{"formula": "pyrochlore lutetium pyrogermanate", "sg": "Fd-3m, no. 227", "xc": "r2SCAN", "highest polar longitudinal optical phonon frequency [cm⁻¹]": 718}
{"formula": "AsO2", "sg": "P-1", "xc": "r2SCAN+rVV10", "cV(298 K) [J/g·K]": 0.497}
{"formula": "delafossite copper aluminum oxide", "sg": "R-3m, no. 166", "case": "at 600 K", "xc": "r2SCAN", "upper cut-off frequency enclosing 50% of the integrated spectral thermal conductivity κ(ω) [cm⁻¹]": 164, "upper cut-off frequency enclosing 90% of the integrated spectral thermal conductivity κ(ω) [cm⁻¹]": 435}
{"formula": "L12 TaRh₃", "xc": "r2SCAN", "rate of change of the top mode's frequency with pressure [cm-1/GPa]": 1.9, "Grueneisen coefficient of the highest-lying vibrational mode": 2.36, "minimum Grüneisen coefficient of vibrational modes with wavenumbers of at least 50 cm-1": 2.36, "modulus of volume elasticity [GPa]": 286}
{"formula": "Ga4As3P", "sg": "P-43m", "case": "electrons", "xc": "r2SCAN + SOC", "S (900 K, doping 1e+18 cm⁻³) [μV/K]": -528, "S (900 K, doping 1e+19 cm⁻³) [μV/K]": -354, "S (900 K, doping 1e+20 cm⁻³) [μV/K]": -224}
{"formula": "BiFeSbO6", "sg": "P312", "case": "at 600 K", "xc": "r2SCAN+U", "50% thermal conductivity accumulation frequency at 100 nm grain size [cm⁻¹]": 68, "90% thermal conductivity accumulation frequency at 100 nm grain size [cm⁻¹]": 276}
{"formula": "MgPt(BO₃)₂", "sg": "R-3, no. 148", "case": "at 300 K", "xc": "r2SCAN", "lattice contribution to the thermal conductivity [W/mK]": 27, "κL (isotopically pure) [W/mK]": 27, "lattice thermal conductivity at a crystallite size of 100 nm [W/mK]": 14, "lattice thermal diffusivity [mm²/s]": 9.9, "CV [MJ/(m³ K)]": 2.69, "anharmonic phonon linewidth as a percentage of phonon frequency (weighted by heat capacity)": 0.55}
{"formula": "SrLaAsTe", "sg": "R3m", "case": "holes", "xc": "r2SCAN + SOC", "remark": "The undoped crystal's own electrons and holes change the coefficient by 10 μV/K or more up to 10¹⁸ per cm³ at 900 K, and the second set's often at heavier doping and lower temperature too. Those values hang on the gap, and on giving electrons and holes the same relaxation time. r2SCAN usually makes a gap too narrow. HSE06 gives these bands a gap of 1.12 eV", "maximum S²σ/τ at 600 K for abs(S) ≥ 100 μV/K [×10¹⁰ W/(m K² s)]": 16}
{"formula": "LuGaO3", "sg": "P63/mmc", "case": "holes", "xc": "HSE06 + SOC", "S (900 K, doping 1e+18 cm⁻³) [μV/K]": 773, "S (900 K, doping 1e+19 cm⁻³) [μV/K]": 575, "S (900 K, doping 1e+20 cm⁻³) [μV/K]": 380, "S (900 K, doping 1e+21 cm⁻³) [μV/K]": 206}
{"formula": "ErOF", "sg": "R-3m", "case": "at 600 K", "xc": "r2SCAN", "50% thermal conductivity accumulation frequency at 100 nm grain size [cm⁻¹]": 85, "90% thermal conductivity accumulation frequency at 100 nm grain size [cm⁻¹]": 281}
{"formula": "pyroxene CaCoGe₂O₆", "xc": "r2SCAN+U", "average on-site harmonic force constant for calcium [N/m]": 120, "average on-site harmonic force constant for cobalt [N/m]": 172, "average on-site harmonic force constant for germanium [N/m]": 575, "average on-site harmonic force constant for oxygen [N/m]": 253}
{"formula": "LaCuFeO4(O2)", "sg": "P1", "xc": "r2SCAN+U and HSE06", "remark": "signs depend on the cell's orientation", "e21 [C m⁻²]": -0.50, "e22 [C m⁻²]": -0.39, "e23 [C m⁻²]": -0.34, "e24 [C m⁻²]": -0.32, "e25 [C m⁻²]": 0.19, "e26 [C m⁻²]": 0.18}